Simulation summary

| compound | space group | system | theory | remark | result |
|---|---|---|---|---|---|
| corundum (Al2O3) | - | pair made of copper at an interstitial site and a calcium dopant on an aluminum site, charge -1, spin 1/2, about C3 symmetry, nucleus: O with 3 Al at 1.78 to 1.85 Å and 1 Ca at 2.47 Å, 1.78 Å from the atom with the most spin, mean of 3 alike | DD-PBE0 on HSE06 geometries | this charge is never the stable one | isotropic ¹⁷O hyperfine coupling a -37.1 MHz; axial ¹⁷O hyperfine coupling b (A∥ = a + 2b) -3.54 MHz; quadrupole coupling eQVzz/h of ¹⁷O 2.99 MHz; net spin on the atom (in its Voronoi cell) 0.023 electrons |
| monoclinic ZrO2 | P21/c | F on O's site next to Nb on Zr's site, charge +1, spin 1/2, on the O site with 3 Zr at a mean 2.09 Å, about C1 symmetry, nucleus: O with 1 Nb at 1.99 Å and 2 Zr at 2.11 to 2.18 Å, 1.99 Å from the atom with the most spin | HSE | - | isotropic ¹⁷O hyperfine coupling a 3.10 MHz; axial ¹⁷O hyperfine coupling b (A∥ = a + 2b) -2.37 MHz; quadrupole coupling eQVzz/h of ¹⁷O -1.57 MHz; field-gradient asymmetry η 0.41; net spin on the atom (in its Voronoi cell) 0.019 electrons; net p spin on the atom (in its PAW sphere) -0.001 electrons |
| zircon (ZrSiO4) | - | pair made of hydrogen at an interstitial site and an aluminum dopant on a silicon site, charge +1, spin 1/2, about C1 symmetry, nucleus: O with 1 Si at 1.63 Å and 2 Zr at 2.12 to 2.33 Å, 2.85 Å from the atom with the most spin | PBEsol on HSE06 geometries | - | isotropic ¹⁷O hyperfine coupling a -2.21 MHz; axial ¹⁷O hyperfine coupling b (A∥ = a + 2b) -5.63 MHz; net spin on the atom (in its Voronoi cell) 0.035 electrons |
| HfSiO4 | I4_1/amd | pair made of a boron dopant on a silicon site and an aluminum dopant on a silicon site, charge -1, spin 1/2, about Cs symmetry, nucleus: O with 1 B at 1.45 Å and 2 Hf at 2.13 to 2.25 Å, 2.5 Å from the atom with the most spin, mean of 2 alike | DD-PBE0 on HSE06 geometries | - | isotropic ¹⁷O hyperfine coupling a -3.91 MHz; axial ¹⁷O hyperfine coupling b (A∥ = a + 2b) -7.28 MHz; quadrupole coupling eQVzz/h of ¹⁷O -4.12 MHz; net spin on the atom (in its Voronoi cell) 0.040 electrons |
| monoclinic HfO2 | - | pair made of a zirconium dopant on a hafnium site and a scandium dopant on a hafnium site, charge 0, spin 1/2, about C1 symmetry, nucleus: O with 2 Hf at 2.14 to 2.23 Å and 1 Sc at 2.19 Å, with the most spin | DD-PBE0 on HSE06 geometries | - | isotropic ¹⁷O hyperfine coupling a -41.8 MHz; axial ¹⁷O hyperfine coupling b (A∥ = a + 2b) -120 MHz; quadrupole coupling eQVzz/h of ¹⁷O -14.1 MHz; net spin on the atom (in its Voronoi cell) 0.808 electrons |
| HfZrO4 | Pc | Sr on Hf's site next to a vacancy of O, polar orthorhombic phase, Hf and Zr in alternate (001) planes, charge +1, spin 1/2, on the O site with 2 Hf and 1 Zr at a mean 2.11 Å, about C1 symmetry, nucleus: O with 2 Hf at 2.11 to 2.18 Å, 1 O at 2.20 Å and 1 Zr at 2.21 Å, 2.2 Å from the atom with the most spin | DD-PBE0 on HSE06 geometries | this charge is never the stable one | isotropic ¹⁷O hyperfine coupling a -58.3 MHz; axial ¹⁷O hyperfine coupling b (A∥ = a + 2b) -76.5 MHz; quadrupole coupling eQVzz/h of ¹⁷O -7.30 MHz; net spin on the atom (in its Voronoi cell) 0.478 electrons |
| zincite (ZnO) | - | pair made of a zinc vacancy and a silver dopant on a zinc site, charge +1, spin 1, about C1 symmetry, nucleus: O with 3 Zn at 1.96 to 2.00 Å and 1 Ag at 2.25 Å, 6.22 Å from the atom with the most spin | HSE | the ground state is unsure | isotropic ¹⁷O hyperfine coupling a -19.2 MHz; axial ¹⁷O hyperfine coupling b (A∥ = a + 2b) -13.3 MHz; quadrupole coupling eQVzz/h of ¹⁷O -4.40 MHz; field-gradient asymmetry η 0.03; net spin on the atom (in its Voronoi cell) 0.162 electrons; net s spin on the atom (in its PAW sphere) 0.006 electrons |
| B1 MgO | - | pair made of a lithium dopant on a magnesium site and a gallium dopant on a magnesium site, charge -1, spin 1/2, about C2v symmetry, nucleus: O with 5 Mg at 2.02 to 2.10 Å, 2.34 Å from the atom with the most spin, mean of 2 alike | r2SCAN on HSE06 geometries | this charge is never the stable one; in a test radical the isotropic part was over 25% off the all-electron value | isotropic ¹⁷O hyperfine coupling a -125 MHz; axial ¹⁷O hyperfine coupling b (A∥ = a + 2b) -11.2 MHz |
| rutile (TiO2) | - | mercury dopant on a titanium site, charge -1, spin 1/2, about Ci symmetry, nucleus: O with 3 Ti at 1.95 to 1.96 Å, 4.55 Å from the atom with the most spin, mean of 2 alike | r2SCAN on HSE06 geometries | this charge is never the stable one; in a test radical the isotropic part was over 25% off the all-electron value | isotropic ¹⁷O hyperfine coupling a -2.78 MHz; axial ¹⁷O hyperfine coupling b (A∥ = a + 2b) -0.91 MHz |
| A-La2O3 | - | nickel dopant on a lanthanum site, charge +1, spin 2, about Cs symmetry, nucleus: O with 1 Ni at 1.87 Å and 3 La at 2.52 to 2.62 Å, 1.87 Å from the atom with the most spin | DD-PBE0 on HSE06 geometries | a lower, rearranged state exists | isotropic ¹⁷O hyperfine coupling a -11.5 MHz; axial ¹⁷O hyperfine coupling b (A∥ = a + 2b) 4.17 MHz; quadrupole coupling eQVzz/h of ¹⁷O -3.65 MHz; net spin on the atom (in its Voronoi cell) 0.234 electrons |
| InGaZnO4 | P2/m | pair made of a zinc-on-gallium antisite and a tin dopant on a gallium site, Ga and Zn ordered in rows, charge +1, spin 1/2, about C1 symmetry, nucleus: O with 1 Ga at 1.94 Å and 2 Zn at 2.06 to 2.11 Å, with the most spin | DD-PBE0 on HSE06 geometries | - | isotropic ¹⁷O hyperfine coupling a -52.6 MHz; axial ¹⁷O hyperfine coupling b (A∥ = a + 2b) -121 MHz; quadrupole coupling eQVzz/h of ¹⁷O -12.2 MHz; net spin on the atom (in its Voronoi cell) 0.793 electrons |
| beta-Ga2O3 | C2/m | pair made of a titanium dopant on a gallium site and a lithium dopant on a gallium site, charge +2, spin 3/2, on the Ga site with 4 O at a mean 1.84 Å and the Ga site with 6 O at a mean 2.00 Å, about Cs symmetry, nucleus: O with 3 Ga at 1.86 to 1.99 Å, 4.9 Å from the atom with the most spin, mean of 2 alike | DD-PBE0 on HSE06 geometries | the ground state is unsure | isotropic ¹⁷O hyperfine coupling a -12.9 MHz; axial ¹⁷O hyperfine coupling b (A∥ = a + 2b) -8.16 MHz; quadrupole coupling eQVzz/h of ¹⁷O 3.25 MHz; net spin on the atom (in its Voronoi cell) 0.138 electrons |